Simulation summary

crystal & space group & case & theory & result \\
\hline
In4BP5 & I-4m2 & on the lattice of Ga4BP5 & EV93 & density of states within about 0.2 eV of the Fermi energy 0.042 states/eV per atom \\
monoclinic Sn2O3 (ditin trioxide) & C2/m & biaxially strained by +2% in the (001) plane & rVV10 & calculated band-gap energy 0.91 eV \\
tetragonal Al2GeSe & I-42d & biaxially strained by +3% in the (001) plane & SevenNet-0 (machine-learned potential) & ΔE vs. the undeformed cell 7.711 meV/atom; direction-averaged in-plane stress σip (positive for tension) 1.699 GPa \\
orthorhombic SrHfO3 (strontium hafnium oxide) & Cmcm & biaxially strained by +1.5% in the (010) plane & DFT-PBEsol & ΔE vs. the undeformed cell 5.417 meV/atom; direction-averaged in-plane stress σip (positive for tension) 4.322 GPa \\